Simulation summary

When the gas-phase reaction Ti(allyl)Cl3 → TiCl3 + allyl is calculated with a collision-limit estimate on ωB97M(2)//PBE0-D3(BJ) (remark: not checked against measurements), the log10 of an upper bound on the high-pressure rate constant in s⁻¹ at 200 °C is -1.9, the log10 of an upper bound on the high-pressure rate constant in s⁻¹ at 300 °C is 1.7 and the log10 of an upper bound on the high-pressure rate constant in s⁻¹ at 400 °C is 4.2.